further H atom added to Ru(10-15) with an existing H coverage of 11.8 atoms nm⁻², surface cell area 1.69 nm² / r2SCAN+rVV10//rev-vdW-DF2 (remark: the same calculation in rev-vdW-DF2 missed its lab check on clean surfaces; the clean surface's cell may differ in width) / ΔE_ads relative to the clean surface (positive = weaker adsorption) 0.29 eV
H₂O on Mo(321) with 1.2 preadsorbed C₆H₆ per nm², surface cell area 1.67 nm² / rev-vdW-DF2 (remark: this method missed its lab check on clean surfaces; the clean surface's cell may differ in width) / ΔE_ads relative to the clean surface (positive = weaker adsorption) -0.04 eV
CH₃CH(CH₃)OH adsorbed on Rh(111) precovered with hexafluoroacetylacetonate at 1.3 per nm², 1.57 nm² cell, hfac: hexafluoroacetylacetonate / r2SCAN+rVV10//rev-vdW-DF2 (remark: the same calculation in rev-vdW-DF2 missed its lab check on clean surfaces; the slab's lower magnetic state isn't used; the clean surface's cell may differ in width) / ΔE_ads relative to the clean surface (positive = weaker adsorption) -0.54 eV
CH₃OH on Ir(111) in the presence of preadsorbed acac (3.1 ligands/nm²), 1.61 nm² cell, acac: acetylacetonate / rev-vdW-DF2 (remark: this method missed its lab check on clean surfaces; the layer has a lower arrangement that the search missed; the search may have missed a lower arrangement of the layer; the clean surface's cell may differ in width; it binds differently on the clean surface) / ΔE_ads relative to the clean surface (positive = weaker adsorption) 0.27 eV